DFT results

PBEsol on HSE06 geometries gives a Wᵢ center in monoclinic HfO₂ (charge +3, spin 1/2, about C1 symmetry, nucleus: W with 7 O at 2.03 to 2.28 Å and 1 Hf at 2.52 Å, part of the defect and with the most spin) a net spin within the atom's Voronoi cell of 0.541 electrons.
PBEsol on rescaled r²SCAN geometries (VASP) predicts that In on Si's site at the intrinsic stacking fault on (111) in Si [Fd-3m] (charge 0, with its carrier, as in a heavily doped crystal) (remark: not checked against measurements) has an E_seg at the site nearest the fault plane, negative for binding of -0.177 eV.
LDA predicts that perovskite NdAlO3 (stress-free, space group R-3c, pseudocubic axes a ≤ b ≤ c) (remark: not checked against measurements; functionals give different space groups) has an average cation–anion–cation bond angle between linked octahedra of 163.7 ° and a largest absolute difference between a cell angle and 90° of 0.6 °.
r2SCAN gives an O atom (bonded to 3 In; 3.61 Å from the defect) at interstitial H (charge -1; as a hydroxyl; nearest metals Ga at 2.4 Å, Zn at 2.5 Å, Zn at 2.5 Å, Zn at 2.9 Å and Ga at 3.1 Å) in underdense amorphous InGaZnO₄ of density 5.53 g/cm³ (remark: not checked against measurements; a learned potential made the glass; it may ionize in a larger cell; metals trap two of the electrons, and in HSE06 such forms are almost never as stable as charge +1; includes a lasting rearrangement of the glass; without the cell's charged background, about 0.2 eV higher per unit of positive charge; with the core hole its sign may differ) an initial-state contribution to the O 1s binding energy shift from the average over O atoms in the defect-free film of -0.04 eV and an initial-state O 1s core-level shift (CLS) from the same atom's binding energy in the pristine structure of 0.37 eV.
LC-ωPBE-D3(BJ)/SMD//B3LYP-D4 gives aqueous-phase Si–O bond scission by H2O, assisted by H₃PO₄, in the Si(OH)₃–OB(OH)₂ cluster model of borosilicate glass (3 added explicit waters, c(etchant) = 1 mol/L, along the associative path) (remark: this method missed its lab check; the change with temperature is unreliable) a log10 of the pseudo-first-order Eyring rate constant per bond in s⁻¹ at 80 °C and 1 mol/L etchant of 0.6 and a log10 of the pseudo-first-order Eyring rate constant per bond in s⁻¹ at 160 °C and 1 mol/L etchant of 0.9.
scalar-relativistic ωB97M-V gives an isolated Si⁰–Ar⁰ atom pair (zero of energy at infinitely separated atoms, lowest electronic state obtained) (remark: not checked against measurements) an E_int at R = 0.45 Å of 865.8 eV, an E_int at R = 0.5 Å of 642.4 eV, an E_int at R = 0.6 Å of 380.0 eV, an E_int at R = 0.7 Å of 244.0 eV, an E_int at R = 0.8 Å of 166.9 eV and an E_int at R = 0.9 Å of 116.9 eV.
HSE06 predicts that a Ge_Ba center in tetragonal perovskite TiBaO₃ (remark: the perfect host is probably unstable at 0 K; a charge may not be stable) has a zero-phonon energy for hole capture at a centre of charge +1 of 1.81 eV, an E_rel (h⁺ capture at q = +1) of 1.34 eV, an avg. phonon energy (h⁺ capture at q = +1) of 49 meV, a lower limit of the Huang-Rhys parameter for hole capture at q = +1 of 27.2 and a classical barrier for nonradiative hole capture in charge state +1 of 0.04 eV.
ωB97M-V//ωB97X-D3(BJ) gives the gas-phase dissociative ionization e⁻ + GaH(NMe3) → Ga(NMe3)⁺ + H + 2 e⁻ (remark: not checked against measurements) a thermochemical threshold Eth(0 K) of 7.59 eV.
HSE06 on r²SCAN geometries gives an O atom (bonded to 2 In and 1 Ga; 3.00 Å from the defect) at interstitial H (charge -1; as a hydroxyl; nearest metals Ga at 2.5 Å, Ga at 2.5 Å, Ga at 2.5 Å, In at 2.5 Å and Ga at 3.1 Å) in a-In-Ga-O (cation ratio In:Ga = 1:1) (remark: such values missed their lab check; a learned potential made the glass; metals trap two of the electrons, and in HSE06 such forms are almost never as stable as charge +1; includes a lasting rearrangement of the glass) an electric quadrupole coupling constant C_Q of the O-17 nucleus of 4.71 MHz.
CCSD(T)//PBE0-D3(BJ) predicts that the gas-phase reaction Sc(NMe2)3 + NH3 → Sc(NH2)(NMe2)2 + HNMe2 (remark: not checked against measurements) has an enthalpy change of the reaction at 298 K of 1.4 kJ/mol.
ωB97M-V//ωB97X-D3(BJ) gives the gas-phase dissociation GeCpCl3 → GeCpCl2 + Cl (remark: not checked against measurements) a BDE at 0 K of 3.94 eV.
rev-vdW-DF2 gives the molybdenum adatom defect on an unsupported 2H-MoS₂ monolayer with 2% in-plane biaxial tensile strain (remark: the same atoms are lower as another defect; such values missed their lab check) a (+1/0) CTL above the VBM of 0.24 eV, a (+1/0) CTL below the CBM of 1.07 eV, a (+1/0) charge transition level relative to the vacuum level of -5.82 eV, a (0/-1) CTL above the VBM of 1.36 eV, a (0/-1) CTL below the CBM of -0.04 eV and a (0/-1) charge transition level relative to the vacuum level of -4.70 eV.
detailed balance with unit sticking on optB88-vdW//rev-vdW-DF2 predicts that Ti(CH₃CH(CH₃)O)4 adsorbed on a (110)-oriented, aluminum-terminated Al₃Ti substrate (remark: the same calculation in rev-vdW-DF2 missed its lab check on binding energies) has a log10 of the rate constant for desorption in s⁻¹ at 200 °C of -12.9, a log10 of the rate constant for desorption in s⁻¹ at 300 °C of -6.6 and a log10 of the rate constant for desorption in s⁻¹ at 400 °C of -2.2.
harmonic transition-state theory on r²SCAN+rVV10//rev-vdW-DF2 gives the reaction Mo(CH2CHCH2)Cp(CO)2* → Mo(cyclo[CCHCHCHCH])(CH2CHCH2)(CO)2* + H* on Mo(111) (remark: the same calculation in rev-vdW-DF2 missed its lab check on barriers) a log10(kf/s⁻¹) at 200 °C of 7.7, a log10(kf/s⁻¹) at 300 °C of 9.0, a log10(kf/s⁻¹) at 400 °C of 9.8, a log10 of the backward rate constant in site⁻¹ s⁻¹ at 300 °C and unit coverages of -2.3 and a common logarithm of the reaction probability per molecule striking the surface from the gas at 300 °C of 0.0.
r2SCAN predicts that the v_Al–v_O complex in rhombohedral AlLaO₃ [R3̄c] (lowest-energy structure taken separately for each charge) (remark: rough, as the host's stress is far from linear; not checked against measurements) has a lowest principal value of the force dipole tensor at defect charge q = -3, Fermi level at the top of the valence band (positive when it dilates the crystal) of 1.9 eV, an elastic dipole P_mid (intermediate eigenvalue, positive for outward expansion of the crystal), charge -3, EF = VBM of 10.7 eV and a largest elastic dipole eigenvalue at charge -3, Fermi energy at the valence-band maximum (positive if the lattice expands) of 11.8 eV.
r2SCAN gives V substituting for Ag at the (111) coherent twin boundary in Ag [Fm3̄m] (remark: this method missed its lab check) a Δγ per 1% of sites (dilute random solution estimate) of 0.7 mJ/m².
RPBE predicts that GaAs [F4̄3m] (relaxed (111)[112̄] shear, constant hydrostatic P = 8 GPa, stress and strain measured from the pressurized state) (remark: not checked against measurements) has a theoretical shear strength at the first true-stress peak of 4.48 GPa and a shear strain (engineering) at peak stress of 24.5 %.
rev-vdW-DF2 gives substrate-free 1L h-BN with one adsorbed H atom (remark: not checked against measurements) a formation enthalpy of the neutral defect with respect to H₂(g) of 2.36 eV.
ωB97M-V//ωB97X-D3(BJ) predicts that the gas-phase dissociation Rh(allyl)3⁺ → Rh(allyl)2 + allyl⁺ (remark: not checked against measurements) has an energy of dissociation at 0 K of 3.04 eV.
r²SCAN+rVV10 predicts that Hf₀.₅Zr₀.₅O₂ (polar orthorhombic, No. 29) doped with Y and Ta on 6.25% and 6.25% of the cation sites respectively ((001) film, biaxial strain ε = -2%, one quasi-random cation arrangement in a Hf₁₄Zr₁₄Y₂Ta₂O₆₄ cell) has a density of 8.455 g/cm3 and an effective polar vibrational mode frequency of 323 cm⁻¹.
r²SCAN on HSE06 geometries predicts that a Co_Ga center in wurtzite GaN (charge -1, spin 3/2, about C3v symmetry, nucleus: Ga with 4 N at 1.92 to 1.96 Å, 3.16 Å from the atom with the most spin, mean of 3 alike) has a ⁶⁹Ga quadrupole coupling constant of -10.3 MHz and a net spin within the atom's Voronoi cell of 0.004 electrons.
r²SCAN molecular dynamics gives one impact of a neutral 56 eV Ar atom on graphite(0001) surface (normal incidence, impact parameters 0.70 and 0.72 Å to two top-layer C atoms, slab at 0 K, depth measured from the topmost host atom, positive inward) (remark: one trajectory, not a mean) an instantaneous penetration depth of the projectile at 27.4 fs of -0.08 Å, an instantaneous penetration depth of the projectile at 38.1 fs of 0.57 Å, an instantaneous penetration depth of the projectile at 149.8 fs of 1.44 Å, an instantaneous penetration depth of the projectile at 326.8 fs of 1.43 Å, an instantaneous penetration depth of the projectile at 480.6 fs of -0.99 Å and an instantaneous penetration depth of the projectile at 693.3 fs of -2.45 Å.
ωB97M-V//r²SCAN+rVV10 gives SiH2I2 adsorbed on fluorinated α-Al2O3(0001), with 15.3 bridging F per nm² (coverage 0.73 per nm², intact) (remark: not checked against measurements) an adsorption energy, defined as E(adsorbate/surface) − E(surface) − E(free adsorbate) of -0.39 eV.
r²SCAN+rVV10 gives Nb single atom on pristine 1H-phase MoTe₂ monolayer, free-standing (adsorption minimum, periodically repeated 63-atom sheet) an E_HOMO − E_vac (atom side) of -4.08 eV and an E_LUMO − E_vac (atom side) of -3.59 eV.